Computed values

LC-ωPBE gives Mg2Ge2Sb3As (space group C2) (remark: doubtful: it includes the strain energy of another functional's geometry) a mixing energy relative to MgGeAs2 and MgGeSb2 in the I-42d structure of 12.03 meV per atom.
mBEEF gives MgGeSbAs (space group I212121) (remark: doubtful: it includes the strain energy of another functional's geometry) a mixing energy relative to MgGeAs2 and MgGeSb2 in the I-42d structure of 26.17 meV per atom.